SrCaNi2Si2 (strontium calcium nickel silicide) in P4mm | DFT (r2SCAN) | density of states within about 0.4 eV of the Fermi energy: 0.669 states/eV per atom | highest zone-center phonon frequency of the computed cell: 326.0 cm-1